Formula	System	Functional	Remark	Xe reflection angle (from the surface normal) [°]	Angle between the incident and final velocities of the scattered Xe [°]
m-HfO₂(-111) fluorinated to 18.3 F atoms/nm²	one impact of a neutral 25 eV Xe atom, incident along the surface normal, on a trajectory passing 1.14 Å from the F atom 1.0 Å above the top and 1.30 Å from the Hf atom 0.5 Å below the top, substrate at 0 K	r2SCAN molecular dynamics	not checked against measurements; one trajectory, not a mean	17	163